Calculated properties

We ran r²SCAN molecular dynamics on the recoil ejection of H from the surface of Ge(110):H (1 H on each outermost Ge) (PKA: outermost H with 1 H–Ge bond to the surface, E_PKA = 3.397 eV, direction: outward normal, cell: 1.36 nm², temperature: 0 K, one trajectory) and found that its rise of the H (at 2.21 fs) is 0.53 Å, its rise of the H (at 4.99 fs) is 1.05 Å, its rise of the H (at 8.91 fs) is 1.55 Å and its rise of the H (at 14.12 fs) is 2.01 Å.
We ran harmonic transition-state theory on optB88-vdW//rev-vdW-DF2 on the reaction RuCp2* → Ru(Cp)* + (Cp)* on Ru(0001) precovered with 10.1 O per nm² (simulation cell of 1.59 nm² in the surface plane) (remark: the same calculation in rev-vdW-DF2 missed its lab check on clean surfaces' barriers; DFT didn't follow the whole path; may be too fast, as any rise to the separated fragments isn't counted) and found that its log10 of the forward rate constant in s⁻¹ (200 °C) is -7.2, its log10 of the forward rate constant in s⁻¹ (300 °C) is -3.5 and its log10 of the forward rate constant in s⁻¹ (400 °C) is -1.0.
We ran PBEsol on HSE06 geometries on N on O's site next to Sb on Sn's site in rutile SnO2 (P42/mnm) (charge +1, spin 1/2, about Cs symmetry, nucleus: Sn with 5 O at 2.02 to 2.07 Å and 1 N at 2.14 Å, 2.14 Å from the atom with the most spin) (remark: the isotropic part lacks core polarization) and found that its isotropic ¹¹⁹Sn hyperfine coupling a is 234 MHz and its axial ¹¹⁹Sn hyperfine coupling b (A∥ = a + 2b) is 6.35 MHz.
When F on O's site next to Mg on Hf's site in HfZrO4 (Pc) (polar orthorhombic phase, Hf and Zr in alternate (001) planes, charge 0, spin 1/2, on the O site with 1 Hf and 2 Zr at a mean 2.11 Å, about C1 symmetry, nucleus: Zr with 7 O at 2.01 to 2.27 Å, 2.27 Å from the atom with the most spin) is calculated with PBEsol on HSE06 geometries (remark: this charge is never the stable one; the isotropic part lacks core polarization), the axial ⁹¹Zr hyperfine coupling b (A∥ = a + 2b) is 0.35 MHz.
When interstitial F at the coincidence interface of tetragonal MoSi2(110) with TiN(001) (one solute atom per 1.06 nm², with TiN strained 2.7% and -3.8% to fit a 6:12 surface-cell match at 1.7° rotation) is calculated with RPBE (remark: the same calculation in r2SCAN missed its lab check; an idealized interface, with no sites tried inside the TiN), the Rice-Wang change in the work of separation per solute atom (negative if embrittling) (solute on the MoSi2 fracture surface) is -2.50 eV.
When the monocation [Pb(HSO4)(H2O)5]⁺ in water solution (roughly octahedral, singlet, ligand bound by 1 sulfuryl O, protonated at sulfuryl O; ligand, in any protonation state: sulfate) is calculated with B3LYP-D4/C-PCM with no outer waters, the O-H bond length of the most positive H is 0.971 Å, the zero-point energy is 386.5 kJ/mol and the coordination number of Pb is 6.
We ran HSE06 on Tc on Si's site in beta-Si3N4 (P63/m) (charge -2, spin 1/2, about C1 symmetry, nucleus: Si with 4 N at 1.65 to 1.77 Å, 3.06 Å from the atom with the most spin) (remark: the isotropic part lacks core polarization) and found that its isotropic ²⁹Si hyperfine coupling a is -40.2 MHz and its axial ²⁹Si hyperfine coupling b (A∥ = a + 2b) is -1.66 MHz.
When an extra Sn atom in organosilicate glass (SiCOH) with one methyl group to each Si (charge +1, Fermi level at mid-gap, mean over cells' lowest sites) is calculated with HSE06 on r²SCAN geometries (remark: not checked against measurements; the glass is a bond-switching model), the solution energy (against a free Sn atom) is -0.30 eV.
When the reaction Al(N(CH3)2)(Me-amd)* → Al(Me-amd)* + N(CH3)2* on Al/Cu-terminated η2-CuAl(001) (axes b < c < a) (Me-amd: N,N'-dimethylacetamidinate) is calculated with rev-vdW-DF2 (remark: the barrier may be too low, as DFT didn't follow the whole path), the Al-N distance in the transition state (breaking bond) is 3.44 Å, the magnitude of the transition state's imaginary frequency (rigid slab) is 64 cm-1, the net Bader charge on the adsorbate in the transition state is -0.54 e and the zero-point correction to the forward barrier is -0.03 eV.
We ran r²SCAN on r²SCAN+rVV10 geometries on an N atom (in C5H13InNO; bonded to 3 C) of the adsorbed product of the step O-InMe(dmp)* + H2O → O-In(OH)(dmp)* + CH4 (earlier: InMe2(dmp) binds at O-H and loses Me as CH4; dmp = 3-dimethylaminopropyl) on hydroxylated wurtzite ZnO(0001) surface with 5.6 OH per nm² in bridge sites (surface coverage 0.92 nm⁻²) (remark: the slab has an unscreened polarization field; the product may have lower forms) and found that its Bader charge of N (ground state) is -1.14 e, its Bader charge of N (with the core hole, counting its charge) is -1.14 e and its adsorbate's gain of Bader electrons with the core hole (which overstates the charge transfer) is 0.14.
When an O atom (bonded to 2 In and 1 Zn; 3.20 Å from the defect) at interstitial H (charge -1; as a hydroxyl; nearest metals Zn at 2.4 Å, In at 2.4 Å, Zn at 2.4 Å, In at 2.5 Å and Zn at 2.9 Å) in amorphous In-Ga-Zn-O (In:Ga:Zn = 5:1:6) is calculated with LAK on r²SCAN geometries (remark: such values missed their lab check; a learned potential made the glass; the structure isn't a minimum in HSE06; it may ionize in a larger cell; metals trap two of the electrons, and in HSE06 such forms are almost never as stable as charge +1), the quadrupole coupling C_Q of ¹⁷O is 4.18 MHz.
When Ti_2 on hydroxylated monoclinic HfO2(-111) (2.3 terminal, 2.3 bridging OH per nm²) (lowest-energy configuration found, surface reaction allowed) is calculated with HSE06+D3(BJ)//r²SCAN+rVV10 (remark: the same calculation in r2SCAN+rVV10 missed its lab check; it reacts with the surface, and a lower structure may well be missing), the binding energy per atom against free atoms (positive if bound) is 2.98 eV.
We ran BEEF-vdW on rev-vdW-DF2 geometries on an ordered monolayer of the alkyne C10H18 (R-C≡CH → RCC* + ½ H2, R = octyl) on clean Ir(111) (molecules packed at 5.24 per nm², 1 to a cell) (remark: this kind of calculation missed its lab check; such changes were mostly too negative) and found that its change in work function on coating is -2.45 eV.
We ran PBEsol on Be on Ga's site in ZnInGaO4 (R3m) (ordered model, charge +1) and found that its distance from Be to O (the nearest O) is 1.63 Å, its stretching force constant between Be and O (the nearest O) is 6.2 eV/Å², its distance from Be to O (the 2nd nearest O) is 1.66 Å, its stretching force constant between Be and O (the 2nd nearest O) is 6.1 eV/Å², its distance from Be to O (the 3rd to 4th nearest O) is 1.70 Å and its stretching force constant between Be and O (the 3rd to 4th nearest O) is 2.5 eV/Å².
We ran rev-vdW-DF2 on the band of the O-H stretch of hydrogen-bonded OH bonded to Si (one mode per cell) at the reacting site after the step O-Hf(C5H5)(OH)2* + H2O → O-Hf(OH)3* + CpH (earlier: HfCp(NMe2)3 binds at O-H and loses NMe2 as HNMe2, then H2O replaces the grafted group's NMe2 with OH, releasing HNMe2 (twice)) on α-cristobalite SiO2(101) with 4.9 single silanols per nm² (1.6 nm² cell) (remark: the product may have lower forms) and found that its mean length of the stretching bonds is 1.007 Å.
We ran HSE06 on r²SCAN geometries on an In atom (bonded to 5 O; 3.74 Å from the defect) at an O vacancy holding two H (charge +2; as one H on metal and a hydroxyl; the missing O was bonded to 3 In and 1 Zn; nearest metals In at 2.1 Å, In at 2.2 Å, Zn at 2.7 Å, In at 2.7 Å and Zn at 2.9 Å) in amorphous In-Ga-Zn oxide (In:Ga:Zn = 3:1:1) (remark: such values missed their lab check, which had only other elements; a learned potential made the glass) and found that its quadrupole coupling C_Q of ¹¹⁵In is -239 MHz.
When the aqueous cleavage of the Si-O bond of SiF-O at a corner of the prism Si6O9, on the edge between its two triangles, whose other corners bear H (a cluster model of SiO2) by H3PO4 (3 further explicit waters, etchant at 1 mol/L, associative path) is calculated with r²SCAN-D4/SMD//B3LYP-D4 (remark: this method missed its lab check; in ωB97M-V/SMD it lies below a neighboring minimum, so is no barrier from that side), the Gibbs energy of the third transition state relative to the separated reactants (H transfer, 25 °C) is 57.2 kJ/mol.
When the etch step SF4(g) → 2 F (each on 1 In) + SF2 (on 1 As) (SF4 breaking its S-F bond) on clean (110) surface of InAs (lateral cell area of 1.57 nm²) is calculated with r²SCAN+rVV10, the zero-point correction to the reaction energy (from the separated reactants to the product) is -0.05 eV.
We ran HSE06 on r²SCAN geometries on InP (space group F-43m) doped with Ca to 1.2×10²¹ cm⁻³ (6.25% substitution of In) (periodic dopant array, charge state q = 0, cell fixed to the undoped r2SCAN+rVV10 lattice, no SOC) (remark: not checked against measurements) and found that its shift of the valence band edge on doping (aligned at the host's cores) is 0.033 eV, its spectral weight kept by the valence band edge is 95 %, its share of the valence band edge on Ca is 2.4 %, its shift of the conduction band edge on doping (aligned at the host's cores) is 0.184 eV, its spectral weight kept by the conduction band edge is 91 % and its share of the conduction band edge on Ca is 0.2 %.
We ran DD-r²SCAN on C on Al's site next to C on O's site in alpha-Al2O3 (R-3c) (in its lowest form at each charge) (remark: not checked against measurements) and found that its relaxation volume (charge -3, Fermi level at the valence band top) is 15.1 Å³, its relaxation volume (charge -3, Fermi level at the conduction band bottom) is -9.0 Å³, its slope of the formation energy with tensile biaxial strain in the (001) plane (charge -3, Fermi level at the valence band top) is -711 meV/%, its slope of the formation energy with tensile strain under uniaxial stress along [100] (charge -3, Fermi level at the valence band top, minimum over orientations) is -313 meV/% and its slope of the formation energy with tensile strain under uniaxial stress along [100] (charge -3, Fermi level at the valence band top, maximum over orientations) is -165 meV/%.
When an O atom (bonded to 4 In; to 3 In without the defect; 2.72 Å from the defect) at an O vacancy with one H 3.3 Å away (charge -1; as H on metal; the missing O was bonded to 3 In; the metals nearest to the vacant site are In at 1.4 Å, In at 1.9 Å, In at 2.3 Å, In at 3.1 Å and In at 3.8 Å) in am-In2O3 is calculated with r²SCAN (remark: not checked against measurements; a learned potential made the glass; metals trap two of the electrons, and in HSE06 such forms are almost never as stable as charge +1; without the cell's charged background, about 0.2 eV higher per unit of positive charge; with the core hole its sign may differ), the initial-state O 1s binding-energy shift (relative to its element's mean in the defect-free film) is -0.27 eV and the initial-state O 1s binding-energy shift (relative to the same atom without the defect) is 0.15 eV.
When wurtzite GaN with Zn on 8.33% of the cation sites and Zr on 8.33% of the cation sites ((0001) film at +2% biaxial strain, one quasi-random Ga40Zn4Zr4N48 cell, single domain) is calculated with r²SCAN+rVV10 (remark: not checked against measurements), the piezoelectric constant e33 is 1.50 C/m², the piezoelectric constant e31 is -0.31 C/m², the piezoelectric constant e15 is -0.19 C/m² and the piezoelectric constant e31,f of a clamped film is -0.81 C/m².
We ran RPBE//r²SCAN+rVV10 on the etch step (*Si)2(*SiH)Si(NH2) + HBr(g) → (*Si)2SiBr(NH2) + *SiH2 (HBr breaking the Si-Si dimer bond) on Si(100)-(2×1), with one NH2 and one H on each dimer, and every NH2 on the same side of the row (1.18 nm² cell) (remark: r2SCAN+rVV10 missed its lab check on barriers; a higher saddle may lie on the way) and found that its transition-state energy (relative to the separated reactants) is 0.92 eV and its reverse barrier is 1.13 eV.
When N on O's site next to interstitial H in MgO (Fm-3m) (charge -1, spin 1/2, about Cs symmetry) is calculated with PBEsol on HSE06 geometries (remark: this charge is never the stable one), the net spin on all the H atoms is 0.46 electrons, the net spin on all the Mg atoms is 0.05 electrons, the net spin on all the N atoms is 0.00 electrons and the net spin on all the O atoms is 0.49 electrons.